{"compound": "zinc-blende GaAs", "space_group": "F-43m", "system": "Cr on Ga's site, charge -1, spin 2, about Cs symmetry, nucleus: As with 3 Ga at 2.41 to 2.43 Å and 1 Cr at 2.51 Å, 2.51 Å from the atom with the most spin", "method": "r2SCAN on HSE06 geometries", "quadrupole coupling eQVzz/h of ⁷⁵As [MHz]": -95.3, "net spin on the atom (in its Voronoi cell) [electrons]": -0.006}